{"compound": "ZnLa6Sb2", "space_group": "P-62m", "method": "r2SCAN+rVV10", "net spin moment (with spin-orbit coupling) [μB per formula unit]": 5.67}
{"compound": "La3SnO3", "space_group": "C2/m", "method": "r2SCAN", "net spin moment (with spin-orbit coupling) [μB per formula unit]": 0.33}
{"compound": "Np3CdK2O12", "space_group": "P-1", "method": "r2SCAN+U", "net spin moment (with spin-orbit coupling) [μB per formula unit]": 0.94}
{"compound": "Bi6PbO12", "space_group": "R-3", "method": "r2SCAN", "net spin moment (with spin-orbit coupling) [μB per formula unit]": 1.87}
{"compound": "Cu2Y5Te2", "space_group": "Cmce", "method": "r2SCAN+rVV10", "net spin moment (with spin-orbit coupling) [μB per formula unit]": 0.87}
{"compound": "Bi3In3Y10", "space_group": "P-62m", "method": "r2SCAN", "net spin moment (with spin-orbit coupling) [μB per formula unit]": 1.36}
{"compound": "Au2PtLa6N", "space_group": "P21/c", "method": "r2SCAN", "net spin moment (with spin-orbit coupling) [μB per formula unit]": 0.40}
{"compound": "AlCoTa", "space_group": "P-62m", "method": "r2SCAN", "net spin moment (with spin-orbit coupling) [μB per formula unit]": 0.99}
{"compound": "Ni14TaTi", "space_group": "P4/mmm", "method": "r2SCAN", "net spin moment (with spin-orbit coupling) [μB per formula unit]": 5.45}
{"compound": "Ir3CuBa2O12", "space_group": "P-1", "method": "r2SCAN+U", "net spin moment (with spin-orbit coupling) [μB per formula unit]": 0.19}
{"compound": "Ba6IrP", "space_group": "P-31m", "method": "r2SCAN+rVV10", "net spin moment (with spin-orbit coupling) [μB per formula unit]": 0.97}
{"compound": "Na5Os3O12", "space_group": "P31m", "method": "r2SCAN", "net spin moment (with spin-orbit coupling) [μB per formula unit]": 0.99}
{"compound": "Rb2KSnF8", "space_group": "P2/m", "method": "r2SCAN", "net spin moment (with spin-orbit coupling) [μB per formula unit]": 1.00}
{"compound": "TiTaCr", "space_group": "Amm2", "method": "r2SCAN", "net spin moment (with spin-orbit coupling) [μB per formula unit]": 0.63}
{"compound": "Ni2Sc5Sb", "space_group": "I4/mcm", "method": "r2SCAN", "net spin moment (with spin-orbit coupling) [μB per formula unit]": 0.29}
{"compound": "Ga2Ti5Sb", "space_group": "I4/mcm", "method": "r2SCAN", "net spin moment (with spin-orbit coupling) [μB per formula unit]": 1.98}
{"compound": "Pu2MgK3O9", "space_group": "Cm", "method": "r2SCAN+U", "net spin moment (with spin-orbit coupling) [μB per formula unit]": 0.91}
{"compound": "GaLa6Sb2", "space_group": "P-62m", "method": "r2SCAN+rVV10", "net spin moment (with spin-orbit coupling) [μB per formula unit]": 6.21}
{"compound": "Np6KO18", "space_group": "P1", "method": "r2SCAN+U", "net spin moment (with spin-orbit coupling) [μB per formula unit]": 0.99}
{"compound": "Mn5SbP6O24", "space_group": "P1", "method": "r2SCAN+U", "net spin moment (with spin-orbit coupling) [μB per formula unit]": 6.00}
{"compound": "BaLa8Ir5", "space_group": "C2/m", "method": "r2SCAN", "net spin moment (with spin-orbit coupling) [μB per formula unit]": 0.38}
{"compound": "Ni2HfSi", "space_group": "P63/mmc", "method": "r2SCAN", "net spin moment (with spin-orbit coupling) [μB per formula unit]": 0.13}
{"compound": "KLi2Np3S8", "space_group": "R3m", "method": "r2SCAN+rVV10", "net spin moment (with spin-orbit coupling) [μB per formula unit]": 7.62}
{"compound": "Nb4GaTe4Se4", "space_group": "F-43m", "method": "r2SCAN+rVV10", "net spin moment (with spin-orbit coupling) [μB per formula unit]": 1.00}